cadmium lead sulfide Cd₂PbS₃ (I4/mmm), at the lattice parameters of Cd₂HgS₃
functional: PBEsol
computed band gap: 0.00 eV